DFT results

## hydroxyl-covered monoclinic ZrO2(-111) with a bridging OH density of 4.5 × 10¹⁴ cm⁻², C atom (bonded to H, C and N; 1.6 Å above the adsorbate-free surface's top heavy atom) of intact adsorbed imidazole, adsorbed at a surface density of 0.75 × 10¹⁴ per cm²
HSE06 ΔSCF on r2SCAN+rVV10 geometries results
remark: its lab check passed, but had no case like this
EB(C 1s) (adsorbate-free surface E_vac = 0, calibrated to one experimental line): 290.68 eV

## hydroxylated (-111) surface of monoclinic HfO2 (2.3 terminal OH/nm², 2.3 bridging OH/nm², 2.3 H2O/nm²), C atom (in C12H33HfN4; bonded to 3 H and C; one of 4 alike) of reacted Hf(NEtMe)4 (turned into C12H33HfN4 (with H from the slab, on Hf and O)), adsorbed at a surface density of 0.76 × 10¹⁴ per cm²
r2SCAN ΔSCF on r2SCAN+rVV10 geometries results
remark: its lab check passed, but had no case like this; other products may be lower
EB(C 1s) (adsorbate-free surface E_vac = 0, calibrated to one experimental line): 289.74 eV

## β-Si3N4(0001) with 6.0 NH2 and 6.0 NH per nm², C atom (in a molecule with no bond to the surface; bonded to 3 H and C; one of 3 alike) of intact adsorbed (3-aminopropyl)triethoxysilane, coverage 0.67 per nm²
HSE06 ΔSCF on r2SCAN+rVV10 geometries results
remark: its lab check passed, but had no case like this
EB(C 1s) (adsorbate-free surface E_vac = 0, calibrated to one experimental line): 289.51 eV

## bare TiN(100), C atom (bonded to 2 H, C and Si) of intact adsorbed Si(nPr)(OMe)3, coverage 0.56 per nm²
RPBE ΔSCF on r2SCAN+rVV10 geometries results
remark: its lab check passed, but had no case like this; the hole is probably overscreened in this small cell
C 1s core-level binding energy relative to EF (calibrated against one experimental peak): 285.34 eV

## bare Mo(110) slab, C atom (bonded to H and 2 C, and to 3 Mo of the surface) of intact adsorbed RuCp2, adsorbed at a surface density of 0.89 × 10¹⁴ per cm²
RPBE ΔSCF on r2SCAN+rVV10 geometries results
remark: its lab check passed, but had no case like this; partly dissociated, with a bond stretched by over 18%
C 1s core-level binding energy relative to EF (calibrated against one experimental peak): 284.43 eV

## bare W(110), C atom (bonded to 3 H and Si; one of 3 alike) of intact adsorbed SiMe3(NEt2), coverage 0.88 per nm²
r2SCAN ΔSCF on r2SCAN+rVV10 geometries results
remark: its lab check passed, but had no case like this
C 1s core-level binding energy relative to EF (calibrated against one experimental peak): 284.16 eV

## hydroxyl-terminated wurtzite ZnO(0001) with bridging OH at a surface density of 5.6 nm⁻², C atom (in C4H10Ga; bonded to 2 H, C and Ga; one of 2 alike) of reacted GaEt3 (split into C4H10Ga (on O) and C2H5 (on Zn)), adsorbed at a surface density of 0.92 × 10¹⁴ per cm²
r2SCAN ΔSCF on r2SCAN+rVV10 geometries results
remark: its lab check passed, but had no case like this; the slab has an unscreened polarization field; the slab's own field lowers the top's lines by roughly 0.2 eV against the substrate's; other products may be lower
EB(C 1s) (adsorbate-free surface E_vac = 0, calibrated to one experimental line): 286.80 eV

## (101) surface of α-cristobalite SiO2 with a single-silanol density of 4.9 nm⁻², C atom (bonded to 3 C) of intact adsorbed Sc(MeCp)3, adsorbed at a surface density of 0.61 × 10¹⁴ per cm²
r2SCAN ΔSCF on r2SCAN+rVV10 geometries results
remark: its lab check passed, but had no case like this; partly dissociated, with a bond stretched by over 18%
EB(C 1s) (adsorbate-free surface E_vac = 0, calibrated to one experimental line): 288.63 eV

## bare Ir(111) slab, C atom (bonded to 3 H and C; one of 8 alike) of intact adsorbed Ti(OiPr)4, adsorbed at a surface density of 0.63 × 10¹⁴ per cm²
PBEsol ΔSCF on r2SCAN+rVV10 geometries results
remark: its lab check passed, but had no case like this
C 1s core-level binding energy relative to EF (calibrated against one experimental peak): 284.65 eV

## fluorinated (111)-oriented bixbyite Y2O3 surface with 3.1 μ-F per nm², C atom (in C2H3O2; bonded to 3 H and C) of reacted acetic acid (split into C2H3O2 (on Y) and H (on O)), adsorbed at a surface density of 0.52 × 10¹⁴ per cm²
r2SCAN ΔSCF on r2SCAN+rVV10 geometries results
remark: its lab check passed, but had no case like this; other products may be lower
EB(C 1s) (adsorbate-free surface E_vac = 0, calibrated to one experimental line): 290.41 eV

## bare Cu(111), C atom (bonded to 2 H, N and C) of intact adsorbed (3-dimethylaminopropyl)dimethylindium, coverage 1.14 per nm²
RPBE ΔSCF on r2SCAN+rVV10 geometries results
remark: its lab check passed, but had no case like this; partly dissociated, with a bond stretched by over 18%; at best metastable, as a reacted form is lower
C 1s core-level binding energy relative to EF (calibrated against one experimental peak): 285.33 eV

## hydroxylated α-Al2O3(0001) surface with 15.3 bridging OH groups per nm², C atom (in a molecule with no bond to the surface; bonded to 2 N) of intact adsorbed 1,3-dimethylimidazol-2-ylidene, adsorbed at a surface density of 0.73 × 10¹⁴ per cm²
HSE06 ΔSCF on r2SCAN+rVV10 geometries results
EB(C 1s) (adsorbate-free surface E_vac = 0, calibrated to one experimental line): 289.98 eV

## (OH + H)/Si(100)-(2×1) (one pair per dimer, all OH on one side of the row), C atom (in a molecule with no bond to the surface; bonded to 3 C) of intact adsorbed benzaldehyde, adsorbed at a surface density of 0.85 × 10¹⁴ per cm²
PBEsol ΔSCF on r2SCAN+rVV10 geometries results
remark: its lab check passed, but had no case like this; the surface is metastable, as it has a lower form; at best metastable, as a reacted form is lower; less sure, as electrons probably drifted into a level that the hole pulls down
EB(C 1s) (adsorbate-free surface E_vac = 0, calibrated to one experimental line): 290.27 eV

## bare Pt(111) slab, C atom (in C2H5; bonded to 3 H and C) of the adsorbed product of the step ZnEt2 → ZnEt* + Et*, adsorbed at a surface density of 0.94 × 10¹⁴ per cm²
RPBE ΔSCF on r2SCAN+rVV10 geometries results
remark: its lab check passed, but had no case like this; the program warned about the relaxation's electronic state; the product may have lower forms
C 1s core-level binding energy relative to EF (calibrated against one experimental peak): 283.58 eV

## bare, unpassivated (10-10) GaN, C atom (in C4H13N2Si; bonded to 3 H and N; C-N 1.49 Å; one of 2 alike) of reacted SiH(NMe2)3 (split into C4H13N2Si (on Ga and N) and C2H6N (on Ga)), adsorbed at a surface density of 1.01 × 10¹⁴ per cm²
r2SCAN ΔSCF on r2SCAN+rVV10 geometries results
remark: its lab check passed, but had no case like this; other products may be lower
EB(C 1s) (adsorbate-free surface E_vac = 0, calibrated to one experimental line): 291.06 eV

## hydroxylated β-Ga2O3(010) at a terminal OH coverage of 5.8 nm⁻² and a bridging OH coverage of 5.8 nm⁻², C atom (in C8H26HfN4; bonded to 3 H and N; one of 8 alike) of reacted Hf(NMe2)4 (turned into C8H26HfN4 (with H2 from the slab, on O)), adsorbed at a surface density of 0.73 × 10¹⁴ per cm²
PBEsol ΔSCF on r2SCAN+rVV10 geometries results
remark: its lab check passed, but had no case like this; other products may be lower
EB(C 1s) (adsorbate-free surface E_vac = 0, calibrated to one experimental line): 290.76 eV